Compound & Case & Theory & Remark & Initial-state In 1s binding-energy shift (relative to its element's mean in the defect-free film) [eV] & Initial-state In 1s binding-energy shift (relative to the same atom without the defect) [eV] \\
\hline
amorphous InGaZnO4 of low density (5.53 g/cm³) & In atom (bonded to 4 O; to 5 O without the defect; 2.60 Å from the defect) at an O vacancy (charge 0; the missing O was bonded to 3 In and 1 Ga; nearest metals In at 1.7 Å, Ga at 1.8 Å, In at 2.4 Å, In at 2.6 Å and Zn at 3.3 Å) & r2SCAN meta-GGA & not checked against measurements; a learned potential made the glass; with the core hole its sign may differ & 0.22 & 0.10 \\